formula  system  functional  remark  core-level F 1s binding energy (from the vacuum level of the adsorbate-free surface, calibrated to one measured line) [eV]
clean AlN(10-10) surface  F atom (bonded to Al of the surface) of reacted BF3 (split into BF2 (on Al and N) and F (on Al)), 1.08 nm⁻² coverage  HSE06 ΔSCF on r2SCAN+rVV10 geometries  its lab check passed, but had no case like this; other products may be lower  689.10
bare monoclinic HfO2(-111)  F atom (bonded to C; one of 3 alike) of intact adsorbed CF3COOH, coverage 0.76 per nm²  PBEsol ΔSCF on r2SCAN+rVV10 geometries  its lab check passed, but had no case like this; at best metastable, as a reacted form is lower; a bond of the surface opens  692.86
fluorinated w-ZnO(10-10), 11.9 F nm⁻²  F atom (in FXe; bonded to Xe) of reacted XeF2 (split into FXe (on O) and F (on Zn)), 0.75 nm⁻² coverage  PBEsol ΔSCF on r2SCAN+rVV10 geometries  its lab check passed, but had no case like this; the surface is metastable, as it has a lower form; other products may be lower; less sure, as electrons probably drifted into a level that the hole pulls down  689.94
Si(100)-(2×1), with one NH2 and one H on each dimer, and every NH2 on the same side of the row  F atom (bonded to Si of the surface; one of 3 alike) of reacted NF3 (split into N (on Si) and 3 × F (on Si)), coverage 0.85 per nm²  r2SCAN ΔSCF on r2SCAN+rVV10 geometries  other products may be lower  690.30
amorphous SiO2 (OSiMe3: 2.1 nm⁻², OH: 2.1 nm⁻²)  F atom (in C2HF3O2; bonded to C; one of 3 alike) of reacted CF3COOH (turned into C3H4F3O2 (with CH3 from the slab, on Si)), 0.69 nm⁻² coverage  r2SCAN ΔSCF on r2SCAN+rVV10 geometries  its lab check passed, but had no case like this; one small patch, and a learned potential made the glass; the surface is metastable, as it has a lower form; other products may be lower  692.96